DFT results

Calculations on CH3CC(ads) on N-precovered Ru(0001) with an N areal density of 3.9 × 10^14 cm⁻² (lateral cell area: 1.02 nm²) with rev-vdW-DF2 (remark: this method missed its lab check on clean surfaces; the search may have missed a lower arrangement of the layer) yield a formation energy (reference species: CH4(g), H2(g)) of 2.86 eV and an E_ads − E_ads(clean surface), positive if weaker of 0.63 eV.